monoclinic Hg₂CdS₃ (space group #9)
functional: r²SCAN+SOC
remark: doubtful: it includes the strain energy of another functional's geometry
ΔH_f: -0.44 eV per atom

HfS3 (space group P21/m), +3% uniaxial strain along [100]
functional: DD-RSH-CAM
computed VBM–CBM gap: 2.17 eV
experimental value: unstrained HfS3 (ZrSe3 type, P21/m): optical gap 1.95 eV (diffuse reflectance spectroscopy)

tetragonal NiFePt₂Ca₄N₂ (space group #139), +1.6% isotropic strain within the (001) plane
functional: EV93
density of electronic states g(E) within roughly 0.2 eV on either side of the Fermi level: 0.327 states/eV per atom
spin polarisation near the Fermi level: 15.61 %
maximum spin magnetic moment on a single atom: 2.146 μB

GeSe2 (space group I-42d), +3% biaxial strain in the (110) plane
functional: DFT (r2SCAN)
relative change in the (110) interplanar spacing: -2.735 %